Computed values

According to r²SCAN+U (on a learned potential's structures, which DFT didn't relax again where its forces were small, with any size correction from that potential's own relaxations), Rh2O3(II)-type iron sesquioxide in Pbcn has a diffusion barrier of oxygen vacancies along the easiest route of 0.85 eV.